Simulation summary

Within r²SCAN+D3(BJ), MoNbSe$_{4}$ [R3m] is found to have a lattice constant a of 3.382 Å, a cell length c of 76.65 Å, a theoretical density of 6.623 g cm⁻³, a mean nearest-neighbour distance of 2.561 Å, a minimum first-shell coordination distance d$_{min}$ of Se of 2.542 Å and a maximum distance from Se to its first-shell neighbors of 2.582 Å.